DFT-HSE06 predicts that the (10-11) surface of La2Pd6Zn (P-3m1) (7.6 Å film) has an average DOS within approximately ±0.2 eV of the Fermi level of 0.249 states/eV per atom. DFT-HSE06 predicts that the point defect Si_{As} (site 1 of 2) in Al₃PAs₂ (P6₃mc) (1 in 16) has a theoretical largest Eg near the Fermi energy of 1.825 eV and a theoretical electronic gap between occupied and empty levels of 0.000 eV.